r²SCAN+rVV10 gives the reaction F* + RuO4 → RuO4F* (bound by one of its O in the place of that F) on F-terminated amorphous SiO2 (4.1 F nm⁻²) (1.45 nm² surface unit cell) (remark: one patch of a glass that a learned potential made; the product is barely a minimum; the slab has a lower form) a r(Ru–F) for the bond formed, product structure of 1.92 angstrom and a r(O–Si) for the bond formed, product structure of 1.62 angstrom.
r²SCAN+rVV10 gives hexafluorobutadiene adsorbed on bare Si(100), with buckled dimers (p(2×2)) (adsorbed as the whole molecule, 0.85 per square nanometre) (remark: some Bader basins are ill defined) a net charge of the adsorbed species by Bader partitioning of -2.62 e.
HISS predicts that Re on Ga's site in wurtzite GaN in P63mc (net spin 2 μB at charge +2 and 1 μB at charge +1) (remark: such values missed their lab check) has a spectral width of the emission at T = 0 K (e⁻ capture, initial q = +2) of 0.38 eV and a 0 K emission peak width (FWHM) for capture of a VBM hole by the +1 charge state of 0.40 eV.
r²SCAN+rVV10 predicts that the reaction O-H* + Hf(NMe2)4 → O-Hf(NMe2)3* + HNMe2 (Hf(NMe2)4 = tetrakis(dimethylamido)hafnium) on amorphous InGaZnO4 with 6.9 OH/nm² (1.16 nm² surface unit cell) (remark: this method missed its lab check on barriers; a lower path may exist; a lower, reacted state exists; one patch of a glass that a learned potential made; the slab has a lower form) has a surface reaction barrier starting from the adsorbed state of 0.82 eV.
DD-r²SCAN predicts that the N_{O}-v_{Mg} complex in periclase (magnesium oxide) (lowest-energy configuration for each charge state) (remark: the supercell may bias an open shell's anisotropy; not checked against measurements) has a minimum dE_f/dε over defect orientations for biaxial tensile strain in the (001) plane, q = +1, E_F at the VBM of -152 meV/%, a largest (most positive) strain derivative of the formation energy among defect orientations, (001) biaxial tension, charge state +1, Fermi level at the valence band maximum of -55 meV/%, a rate of change of the formation energy with uniaxial-stress tensile strain along [110], q = +1, Fermi energy at the valence band edge, lowest value over orientations of -71 meV/% and a maximum strain derivative of the defect formation energy over orientations, uniaxial tension along [110], charge state +1, Fermi level at the VBM of 10 meV/%.
r²SCAN predicts that an As dangling bond backed by one As atom, one Ga atom and one In atom near the Al2O3 interface with the As-terminated (001) face of In0.5Ga0.5As (1.3 Å into the In0.5Ga0.5As from interface 1, the upper As-terminated (001) face of In0.5Ga0.5As against Al2O3, total charge 0, reaction: As-H + HF → As-F + H2) (remark: one path at one site in one model; an end point may not be fully relaxed; more than one step, with one saddle converged; not checked against measurements) has an energy of the transition state relative to the final state of 1.08 eV.
GGA-PBEsol gives wurtzite GaN with Sc on 45.8% of the cation sites (stress-free, one quasi-random Ga26Sc22N48 cell, lowest unconstrained path found for polarization reversal in 48 formula units) (remark: not checked against measurements) an energy barrier for polarization reversal of 64.6 meV per formula unit.
r²SCAN+rVV10 gives Sn-substituted HfO2 with the tetragonal P42/nmc structure and an Sn cation fraction of 3.12% (fully relaxed Hf31SnO64 supercell, one special quasi-random structure) (remark: not checked against measurements) a shortest pseudocubic lattice parameter of 5.048 angstrom, an intermediate-length cell edge in the pseudocubic setting of 5.048 angstrom and a largest of the three pseudocubic cell lengths of 5.184 angstrom.